Calculated properties

A neutral P atom on As's site in clean GaAs(111)B-(2×2) surface (1.66 nm² supercell) was studied in HSE06-D3(BJ)//r2SCAN+rVV10 (remark: r2SCAN+rVV10 missed its lab check), where its segregation energy from the fifth atomic layer to an adatom's place (negative if favourable) equals 0.25 eV, its segregation energy from the fifth atomic layer to the top atomic layer (a site that bears an adatom) (negative if favourable) equals 0.04 eV, its segregation energy from the fifth atomic layer to the top atomic layer (a threefold site) (negative if favourable) equals 0.18 eV and its ΔE_seg from the 5th to the 3rd atomic layer (negative favours segregation) equals -0.08 eV.